DFT results

Formula & Space group & System & Functional & Result \\
\hline
Zn4Cu2Li3 & P-3m1, trigonal & - & PBEsol & intrinsic (phonon-limited) resistivity along the easy transport direction at 300 K 6.03 micro-ohm cm; electrical resistivity anisotropy ratio (max/min) 1.53; electron-phonon resistivity at 77 K in the Ziman approximation 1.10 micro-ohm cm; temperature coefficient of the phonon-limited resistivity at 300 K 0.372 % per K; Drude scattering time τ at 300 K 12.3 fs; unscreened plasma energy ħω_p calculated with the PBEsol functional 7.64 eV \\
Mg4Sr3Ge4 & Immm, orthorhombic & - & PBEsol & intrinsic (phonon-limited) resistivity along the easy transport direction at 300 K 58.41 micro-ohm cm; electrical resistivity anisotropy ratio (max/min) 5.33; electron-phonon resistivity at 77 K in the Ziman approximation 18.15 micro-ohm cm; temperature coefficient of the phonon-limited resistivity at 300 K 0.356 % per K; Drude scattering time τ at 300 K 18.0 fs; unscreened plasma energy ħω_p calculated with the PBEsol functional 1.61 eV \\
BaCu3Ga2 & Cmmm & spin-orbit: if heavy & r²SCAN & intrinsic (phonon-limited) resistivity along the easy transport direction at 300 K 20.13 micro-ohm cm; electrical resistivity anisotropy ratio (max/min) 2.11; r2SCAN Ziman electron-phonon resistivity at 77 K, SOC-corrected where applicable 5.23 micro-ohm cm; phonon-limited TCR at 300 K (r2SCAN, including any SOC correction) 0.345 % per K; electron transport relaxation time τtr at 300 K (Drude model, r2SCAN, incl. any SOC correction) 5.9 fs; plasma frequency (r2SCAN, with any SOC correction) 5.71 eV \\
Pt3NdB & P4mm, tetragonal & - & PBEsol & intrinsic (phonon-limited) resistivity along the easy transport direction at 300 K 8.11 micro-ohm cm; electrical resistivity anisotropy ratio (max/min) 1.10; electron-phonon resistivity at 77 K in the Ziman approximation 1.50 micro-ohm cm; temperature coefficient of the phonon-limited resistivity at 300 K 0.379 % per K; Drude scattering time τ at 300 K 40.1 fs; unscreened plasma energy ħω_p calculated with the PBEsol functional 3.76 eV \\
Sc6Te2S & P21/c & - & PBEsol & intrinsic (phonon-limited) resistivity along the easy transport direction at 300 K 160.89 micro-ohm cm; electrical resistivity anisotropy ratio (max/min) 1.29; electron-phonon resistivity at 77 K in the Ziman approximation 31.00 micro-ohm cm; temperature coefficient of the phonon-limited resistivity at 300 K 0.358 % per K; Drude scattering time τ at 300 K 11.8 fs; unscreened plasma energy ħω_p calculated with the PBEsol functional 1.53 eV \\
VNbGeC & P-3m1, trigonal & - & r²SCAN & intrinsic (phonon-limited) resistivity along the easy transport direction at 300 K 27.25 micro-ohm cm \\
YAlC & Cmcm & - & r²SCAN & intrinsic (phonon-limited) resistivity along the easy transport direction at 300 K 14.18 micro-ohm cm \\
Li8CaZn4 & I4/mmm & - & PBEsol & intrinsic (phonon-limited) resistivity along the easy transport direction at 300 K 8.19 micro-ohm cm; electrical resistivity anisotropy ratio (max/min) 2.80; electron-phonon resistivity at 77 K in the Ziman approximation 2.29 micro-ohm cm; temperature coefficient of the phonon-limited resistivity at 300 K 0.370 % per K; Drude scattering time τ at 300 K 9.8 fs; unscreened plasma energy ħω_p calculated with the PBEsol functional 5.91 eV \\